Simulation summary

When a perovskite-type SrTiO$_3$/SrZrO$_3$ superlattice with (111) interfaces (alternating layers 1 and 1 cation planes thick, mechanically free) is calculated with HSE06 on r²SCAN+rVV10 geometries (remark: not checked against measurements), the ΔE$_f$ w.r.t. 0.5 SrTiO$_3$ + 0.5 SrZrO$_3$ (both perovskite) is 60.9 meV per formula unit.